| compound | symmetry | case | theory | remark | result |
|---|---|---|---|---|---|
| ordered Sn<sub>0.2</sub>Si<sub>0.8</sub>C | P3m1 | - | GFN1-xTB (tight binding) | - | hole mass (harmonic mean over directions) 1.086 m_e |
| AlSiGeNbO<sub>8</sub> | I-4m2 | - | DFT (PBEsol) | - | hole mass (harmonic mean over directions) 2.384 m_e |
| MgZnCl4 | Cmmm | - | DFT (PBE) | - | hole mass (harmonic mean over directions) 1.596 m_e |
| AlBN<sub>2</sub> | P-6m2 | - | rev-vdW-DF2 | - | hole mass (harmonic mean over directions) 1.730 m_e |
| Cs<sub>2</sub>LiVS<sub>4</sub> | Fddd | uniaxial strain ε = -1.2% along [010] | DFT (PBEsol) | - | hole mass (harmonic mean over directions) 2.016 m_e; energy relative to the unstrained cell 0.256 meV/atom; uniaxial stress, positive in tension -0.187 GPa |
| NaBaZrBiO<sub>6</sub> | P4<sub>2</sub>/mmc | - | DFT (PBE) | doubtful | hole mass (harmonic mean over directions) 2.053 m_e |
| MgCd2ZnSe4 | I-4 | -2.4% biaxial strain in the (001) plane | DFT (PBE) | - | hole mass (harmonic mean over directions) 0.265 m_e; energy relative to the unstrained cell 5.622 meV/atom; mean in-plane stress, positive in tension -1.300 GPa |
| ScAgTi<sub>2</sub>O<sub>6</sub> | I-42m | - | mBJ | doubtful | hole mass (harmonic mean over directions) 1.896 m_e |